Ag3AsS3 (C2/c); r²SCAN; calculated band gap: 2.0 eV; vs measured: Ag3AsS3 (R3c): band gap = 2.0 eV (approximate)
cryolite-type Na3ScF6, V_F, Wyckoff position 4e at (0.15, 0.18, 0.45); r2SCAN with HSE06 band edges; E_ZPL (hole capture, initial charge 0): 7.36 eV; relaxation energy for hole capture in charge state 0: 2.18 eV; ⟨ħω⟩ (h⁺ capture, initial q = 0): 43 meV; lower-bound Huang-Rhys factor for capture of a hole by the defect with charge 0: 50.6; crossing-point barrier for nonradiative multiphonon hole capture by the center in charge state 0: 3.09 eV; photoluminescence peak energy for radiative recombination of a valence-band hole with the defect in charge state 0: 5.19 eV
orthorhombic Ba2GaSbS5 (011) surface (Pnma, no. 62), BaS-terminated, with SbS2 beneath, from the bulk band edges; r2SCAN+rVV10; CBM depth below vacuum: 2.3 eV
monoclinic Tl2Au2P2Se6 (110) surface (C2/m, no. 12), Se-terminated, with Tl beneath; r2SCAN+rVV10; isotropic part of the surface stress tensor (positive for tension): 0.1 N/m
hexagonal-diamond Ge (0001) surface, Ge-terminated, with Ge beneath; r²SCAN; electron work function: 4.8 eV; vs measured: Ge (diamond, Fd-3m): work function = 5 eV
ZnPdF6 (R-3), (01-12) surface, ending in F over 2 F, from the bulk band edges; HSE06; CBM depth below vacuum: 7.2 eV
AlB2-type YSi2, dilute Sr dopant; r²SCAN (remark: it replaces Y); solution energy referenced to the solute chemical potential at saturation: 0.23 eV; solute relaxation volume: 8.5 Å³ per solute atom
orthorhombic ordered Hg0.5Cd0.5S (010) surface (Pmn2_1, no. 31), terminated by half a layer of HgS, with CdS beneath, from the bulk band edges; HSE06; valence band maximum below the vacuum level: 6.8 eV